Calculated properties

With PET-OMat-S (machine-learned potential), we obtain for KS (space group P6₃/mmc) (started as NiAs type) (remark: doubtful: it relaxed to a cell whose proportions differ from the given one's by over 8%) an energy relative to the P-62m structure of 563.7 meV/atom.
Calculations on Mn₂C (space group P6₃/mmc) with PET-OMat-S (machine-learned potential) yield a formation energy of -0.08 eV per atom.